Computed values

[r2SCAN meta-GGA] Cu3Si2 [R-3m], (0001) surface, 9.8 Å film: density of states within about 0.2 eV of the Fermi level = 0.414 states/eV per atom
[GGA-PBEsol] AuCu5 [P-62m], (10-10) facet, t_film = 15.6 Å (remark: doubtful): density of states within about 0.2 eV of the Fermi level = 0.315 states/eV per atom
[SOGGA] PdSe2, (11-20)-cut slab, ~8 Å thick, outermost Pd replaced by Pt: density of states within about 0.2 eV of the Fermi level = 0.663 states/eV per atom
[r2SCAN meta-GGA] WSi2C3 [I-4m2], (100) facet, t_film = 6.2 Å: density of states within about 0.2 eV of the Fermi level = 0.335 states/eV per atom
[DFT-LDA] PdAuAgCu [P4mm], (110) facet, t_film = 8.1 Å (remark: doubtful): density of states within about 0.2 eV of the Fermi level = 0.404 states/eV per atom
[HSE06 hybrid DFT] Zr4TiC5 [I4/mmm], (110) facet, t_film = 6.9 Å: density of states within about 0.2 eV of the Fermi level = 0.090 states/eV per atom
[HSE06 hybrid DFT] Pd8AuSn2 [C2/m], (110) facet, t_film = 7.8 Å: density of states within about 0.2 eV of the Fermi level = 0.314 states/eV per atom
[DFT-LDA] LaSc2Al3 [P4/mmm], (110) facet, t_film = 7.3 Å: density of states within about 0.2 eV of the Fermi level = 1.079 states/eV per atom
[vdW-DF-C09] Hf2Sn [I4/mmm], (001) facet, t_film = 14.4 Å: density of states within about 0.2 eV of the Fermi level = 1.171 states/eV per atom
[r2SCAN meta-GGA] MnFeB3 [Cmcm]: density of states within about 0.2 eV of the Fermi level = 0.425 states/eV per atom, spin polarisation near the Fermi level = -30.90 %, largest spin moment on one atom = 2.209 μB
[r2SCAN+SOC] Pt8Te [I4/mmm], (001) facet, t_film = 5.9 Å: density of states within about 0.2 eV of the Fermi level = 1.149 states/eV per atom
[HSEsol] LaCrAs2 [R-3m]: density of states within about 0.2 eV of the Fermi level = 0.070 states/eV per atom, spin polarisation near the Fermi level = -28.39 %, largest spin moment on one atom = 3.384 μB
[r2SCAN+SOC] Ta3Mo [P21/m]: density of states within about 0.2 eV of the Fermi level = 0.881 states/eV per atom
[DFT-LDA] WMo2CrN4 [P-6m2]: density of states within about 0.2 eV of the Fermi level = 0.514 states/eV per atom
[r2SCAN meta-GGA] Zr3Ir2PdAl3 [P-62m], (10-10) facet, t_film = 6.2 Å: density of states within about 0.2 eV of the Fermi level = 0.882 states/eV per atom
[optB86b-vdW] HgSbP [P3m1]: density of states within about 0.2 eV of the Fermi level = 0.298 states/eV per atom, mean Fermi velocity = 9.341 10⁵ m/s